| crystal | space group | functional | remark | E_f [eV/atom] | experiment |
|---|---|---|---|---|---|
| Zr3RuN4 | P-6m2 | DFT-r2SCAN | - | -1.13 | - |
| GeSi5N8 | I-4 | DFT (LDA) | doubtful: it includes the strain energy of another functional's geometry | -1.35 | - |
| In2SeS | P-6m2 | DFT (LDA) | doubtful: it includes the strain energy of another functional's geometry | -0.53 | - |
| HfRhGe | P-62m | DFT-PBEsol | - | -0.93 | - |
| Cd5HgSe2Te4 | P3m1 | PBE+D4 | - | -0.35 | - |
| Hf3Sn | Fm-3m | DFT-PBEsol | - | -0.08 | - |
| KScSn2O6 | Amm2 | MACE-MPA-0 (machine-learned potential) | - | -2.09 | - |
| InAlO3 | R-3c | DFT-PBE | - | -2.20 | - |
| Ti2V2Si3Ge | Pm | MACE-MPA-0 (machine-learned potential) | - | -0.55 | - |
| TaPtS4 | P2/m | rSCAN | doubtful: it includes the strain energy of another functional's geometry | -0.69 | - |
| Hf3ZrN4 | C2/m | DFT-PBEsol | - | -1.98 | - |
| B2 cobalt monoaluminide | - | revTPSS | - | -0.61 | formation enthalpy = -26 kcal/mol (298 K) |